formula & space group & theory & result \\
\hline
Sn₆Au₄Ba & P6̄m2 & r2SCAN & mean Bader basin volume (Ba) 27.1 Å³; mean Bader basin volume (Au) 26.5 Å³; mean Bader basin volume (Sn) 23.5 Å³ \\
Ti₈MgS₁₆ & P3̄m1 & r²SCAN+rVV10 & field gradient Vzz (Mg) -0.62 ×10²¹ V/m²; field gradient's asymmetry (Mg) 0.00; quadrupole coupling size (Mg) 3.00 MHz; highest NQR line (Mg) 0.899 MHz \\
RhPbKO₄ & Imma & r2SCAN & mean Bader basin volume (K) 19.6 Å³; mean Bader basin volume (Pb) 18.1 Å³; mean Bader basin volume (Rh) 12.2 Å³; mean Bader basin volume (O) 13.8 Å³ \\
SnGaPdIrSr & P4/nmm & r2SCAN & field gradient Vzz (Sn) -12.1 ×10²¹ V/m²; field gradient's asymmetry (Sn) 0.00 \\